Formula, System, Theory, Remark, Log10 of the uptake rate on TiN(100) over that on Si3N4 (150 °C), Log10 of the uptake rate on TiN(100) over that on Si3N4 (250 °C)
bare TiN(100) versus amorphous Si3N4 with 4.3 NH2 and 4.3 NH per nm², "initial uptake of RuO4 after the inhibitor trimethoxy(phenyl)silane (100 Pa; a full layer wherever it stays), precursor at 10 Pa", transition-state theory on rev-vdW-DF2//r²SCAN+rVV10 (no better than guessing on published processes), "this method missed its lab check on sticking probabilities; first steps on ideal surfaces, not a film's selectivity; one patch of a glass that a learned potential made; the slab has a lower form; this approach missed its lab check on selectivity; uptake on TiN(100) may be too high", 9.5, 9.0